phosphosilicate glass with one P to eight Si (modelled as Si32P4O74), one He atom, at one cell's bottleneck, in a ring of 9 Si, 1 P and 10 O atoms, centred 2.14 Å from the nearest atom of the undisturbed glass, closest contact He to O 2.33 Å, at the transition state by r²SCAN+rVV10 (remark: the glass is a bond-switching model) -> QTAIM charge of He -0.02 e, maximum displacement d_max of any glass atom 0.21 Å, energy cost of deforming the glass 0.05 eV